substrate-free 1L 2H-MoS2 with one K adatom by r2SCAN+rVV10 (remark: depends on the cell's size; not checked against measurements) → E_f(q = 0), μ_K = μ(bcc K) -1.15 eV